First-principles data

With PET-OMAD-S (machine-learned potential), we obtain for Ru₄Ta₅W [P4/mmm, no. 123] a lowest optical phonon frequency at Γ (imaginary shown as negative) of 49.97 cm-1. With DFT-PBEsol, we obtain for Al₂CuNi₂Pt [P4mm, no. 99] a lowest optical phonon frequency at Γ (imaginary shown as negative) of 113.6 cm-1. Calculations on CoV₁₀ [C2/m, no. 12] with DFT-PBEsol yield a lowest optical phonon frequency at Γ (imaginary shown as negative) of 175.6 cm-1. With DFT-PBEsol, we obtain for Al₅CoCu₂Ni₂ [P4mm, no. 99] a lowest optical phonon frequency at Γ (imaginary shown as negative) of 92.92 cm-1. With MACE-MPA-0 (machine-learned potential), we obtain for Al₃CoRh₂ [P4/mmm, no. 123] a lowest optical phonon frequency at Γ (imaginary shown as negative) of 108.9 cm-1. Calculations on Hf2SiAsTe2 [P-4m2] with rVV10 yield a lowest optical phonon frequency at Γ (imaginary shown as negative) of 57.23 cm-1. Calculations on MnPt₃Sb₈ [R3̄, no. 148] with DFT-PBEsol (remark: not the ground state) yield a lowest optical phonon frequency at Γ (imaginary shown as negative) of 58.52 cm-1. With DFT-PBEsol, we obtain for Co₂Ti₃W [P4/mmm, no. 123] a lowest optical phonon frequency at Γ (imaginary shown as negative) of 94.02 cm-1. Calculations on Fe₂InNb [Fm3̄m, no. 225] with DFT-PBEsol yield a lowest optical phonon frequency at Γ (imaginary shown as negative) of 190.9 cm-1. With CHGNet 0.3.0 (machine-learned potential), we obtain for FeOPdTe [P4/nmm, no. 129] (remark: doubtful: it relaxed to a cell whose proportions differ from the given one's by over 8%) a lowest optical phonon frequency at Γ (imaginary shown as negative) of 27.96 cm-1. Calculations on Ni2AgAl3 [P3m1] with PET-OMat-S (machine-learned potential) yield a lowest optical phonon frequency at Γ (imaginary shown as negative) of 61.62 cm-1. With DFT-PBEsol, we obtain for AsBi₂Se [R3̄m, no. 166] a lowest optical phonon frequency at Γ (imaginary shown as negative) of 48.00 cm-1.